DFT results

r2SCAN+rVV10 predicts that NbBi2 (I4/mcm, No. 140) has a mean Bader effective charge QB of Nb of 0.69 e and a mean Bader effective charge QB of Bi of -0.35 e.